First-principles data

a-InGaZnO4, O atom (bonded to 2 In and 1 Ga; 2.86 Å from the defect) at an O vacancy (charge 0; the missing O was bonded to 2 Ga and 1 Zn; nearest metals Ga at 1.1 Å, Zn at 2.1 Å, Ga at 2.8 Å, Ga at 3.0 Å and Ga at 3.2 Å) | DFT (r2SCAN) (remark: such values missed their lab check; a learned potential made the glass) | ¹⁷O NMR quadrupolar coupling parameter C_Q 5.25 MHz | η (EFG) 0.40